Calculated properties

crystal, symmetry, theory, remark, energy of mixing from HfZr2Se3Te3 and HfZr2Se3S3 in the Cm structure [meV/atom]
Hf1 S2 Se3 Te1 Zr2, "Cm, no. 8", SevenNet-l3i5 (machine-learned potential), doubtful: it includes the strain energy of another functional's geometry, 1.875